{"formula": "Mo3Al3Co2", "sg": "#25", "xc": "MACE-MPA-0 (machine-learned potential)", "enthalpy of formation [eV atom⁻¹]": -0.08}
{"formula": "ordered ScZr0.5Ti0.5Co2", "sg": "#123", "case": "+2.4% biaxial strain in the (100) plane", "xc": "BEEF-vdW", "net magnetization [μB per atom]": 0.27}
{"formula": "Ti2Ni3", "sg": "#63", "case": "+1% uniaxial strain along [100]", "xc": "MEAM (force field)", "remark": "doubtful: it relaxed to a cell whose proportions differ from the given one's by over 8%", "strain energy [meV/atom]": 0.258, "σ (uniaxial, tension positive) [GPa]": 0.622}
{"formula": "Fe2Si", "sg": "#164", "case": "+1% biaxial strain in the (0001) plane", "xc": "MS1", "remark": "doubtful", "net magnetization [μB per atom]": 0.67}
{"formula": "MgTaAu6", "sg": "#123", "case": "+2.4% biaxial strain in the (100) plane, other dimensions held", "xc": "r2SCAN meta-GGA", "mean nearest-neighbour (NN) spacing [angstrom]": 2.917, "d_min(Au–first shell) [angstrom]": 2.909, "longest Au bond length in the first coordination shell [angstrom]": 3.057}
{"formula": "Pt2RuAl4", "sg": "#160", "case": "on the lattice of Ni2RuAl4", "xc": "r²SCAN+rVV10", "remark": "doubtful: the average over energy may be far from the value at the Fermi level itself, and can even change the other way", "average DOS within approximately ±0.2 eV of the Fermi level [states/eV per atom]": 0.510}
{"formula": "C6H8Br4Hg2N2", "sg": "P-1", "xc": "r²SCAN+D4", "calculated energy gap [eV]": 2.81}
{"formula": "2H-LiTaSe2", "sg": "P63/mmc", "xc": "SevenNet-0 (machine-learned potential)", "remark": "without LO-TO splitting", "ω_max(Γ) [cm⁻¹]": 225}
{"formula": "WO3", "sg": "#191", "xc": "r2SCAN meta-GGA", "remark": "doubtful", "lowest q = 0 optical phonon frequency ν_opt (minus sign if imaginary) [cm⁻¹]": -301.9}
{"formula": "SrTiH4", "sg": "#166", "case": "at 6 GPa", "xc": "r2SCAN meta-GGA", "remark": "without LO-TO splitting", "ω_max(Γ) [cm⁻¹]": 1620}
{"formula": "Ca8CuNi3", "sg": "#6", "xc": "DFT (PBEsol)", "average DOS within approximately ±0.4 eV of the Fermi level [states/eV per atom]": 0.766}
{"formula": "PbZnSSe", "sg": "R3m", "case": "at 2 GPa", "xc": "rev-vdW-DF2", "V/N [Å³ per atom]": 26.4}